Computed values

| crystal | space group | system | functional | remark | isotropic hyperfine parameter a(⁶⁹Ga) [MHz] | dipolar hyperfine coupling T(⁶⁹Ga) (A∥ = A$_{iso}$ + 2T) [MHz] |
|---|---|---|---|---|---|---|
| gallium(III) nitride | - | substitutional Os impurity at the Ga site, charge +2, spin 1/2, about Cs symmetry, nucleus: Ga with 4 N at 1.93 to 2.03 Å, 3.27 Å from the atom with the most spin, mean of 2 alike | HSE06 hybrid DFT | the isotropic part lacks core polarization | 18.1 | 4.72 |
| monoclinic gallia | - | substitutional W impurity at the Ga site, charge 0, spin 3/2, on the Ga site with 6 O at a mean 2.00 Å, about Cs symmetry, nucleus: Ga with 4 O at 1.83 to 1.86 Å, 3.36 Å from the atom with the most spin, mean of 2 alike | r2SCAN on HSE06 geometries | the isotropic part lacks core polarization; in a test radical the isotropic part was over 25% off the all-electron value | 33.4 | 0.88 |
| zinc-blende GaAs | F-43m | interstitial Fe, charge +1, spin 3/2, about C3v symmetry, nucleus: Ga with 4 As at 2.45 to 2.47 Å, 4.75 Å from the atom with the most spin, mean of 3 alike | DD-PBE0 on HSE06 geometries | the isotropic part lacks core polarization | 10.6 | 0.86 |
| zinc-blende GaP | F-43m | Si on Ga's site next to a vacancy of P, charge +1, spin 1/2, about Cs symmetry, nucleus: Ga with 4 P at 2.35 to 2.39 Å, 3.9 Å from the atom with the most spin | PBEsol on HSE06 geometries | this charge is never the stable one; the isotropic part lacks core polarization | 75.1 | 5.97 |